Calculated properties

crystal & space group & method & onset of direct absorption at 1 per μm [eV] & theoretical onset above band gap [eV] & onset of direct absorption at 10 per μm [eV] & direct absorption at 589 nm [per μm] & efficiency of an ideal solar cell 0.5 μm thick by direct absorption [%] \\
\hline
Mg14ZnCoO16 & P4/mmm & r2SCAN+U shifted to the HSE06 gap & 5.77 & 1.10 & 6.19 & 0.00 & 0.0 \\
KInCl2F2 & P4/mmm & r2SCAN shifted to the HSE06 gap & 5.37 & 0.60 & 6.03 & 0.00 & 0.0 \\
InBiTl$_2$Cl$_6$ & No. 146 & r2SCAN+rVV10 shifted to the HSE06 gap & 3.27 & 0.50 & 3.30 & 0.00 & 2.0 \\
IrLiK$_2$H$_6$ & No. 164 & r2SCAN shifted to the HSE06 gap & 4.94 & 0.30 & 5.98 & 0.00 & 0.0 \\
C$_5$H$_{16}$CdCl$_2$O$_9$P$_2$ & No. 2 & r2SCAN+rVV10 shifted to the HSE06 gap & 6.58 & 0.40 & 7.27 & 0.00 & 0.0 \\
EuSiF$_6$ & No. 166 & r2SCAN shifted to the HSE06 gap & 5.66 & 1.01 & 5.82 & 0.00 & 0.0 \\
ZnCaLi$_2$F$_6$ & No. 146 & r2SCAN shifted to the HSE06 gap & 8.71 & 0.52 & 9.36 & 0.00 & 0.0 \\
RbAgN$_2$O$_6$ & No. 14 & r2SCAN shifted to the HSE06 gap & 4.47 & 0.14 & 4.77 & 0.00 & 0.0 \\
K2SnS3 & P-1 & r2SCAN+rVV10 shifted to the HSE06 gap & 3.44 & 0.06 & 3.89 & 0.00 & 1.5 \\
BaNa$_2$P$_2$O$_7$ & No. 155 & r2SCAN shifted to the HSE06 gap & 6.45 & 0.66 & 7.88 & 0.00 & 0.0 \\
TaZn$_2$N$_3$ & No. 36 & r2SCAN shifted to the HSE06 gap & 3.73 & 0.22 & 4.45 & 0.00 & 0.6 \\
P$_2$S$_7$ & No. 14 & r2SCAN+rVV10 shifted to the HSE06 gap & 3.06 & 0.10 & 3.33 & 0.00 & 3.7 \\
YEuGe$_2$O$_7$ & No. 5 & r2SCAN shifted to the HSE06 gap & 3.60 & 0.06 & 8.44 & 0.00 & 0.8 \\
PtSrH$_2$Cl$_8$ & No. 2 & r2SCAN+rVV10 shifted to the HSE06 gap & 3.31 & 0.27 & 3.97 & 0.00 & 2.1 \\
Mn$_3$Na$_2$Cl$_8$ & No. 12 & r2SCAN+U shifted to the HSE06 gap & 5.41 & 0.27 & 6.42 & 0.00 & 0.0 \\
CdSrLi$_2$Cl$_6$ & No. 15 & r2SCAN+rVV10 shifted to the HSE06 gap & 5.61 & 0.06 & 6.28 & 0.00 & 0.0 \\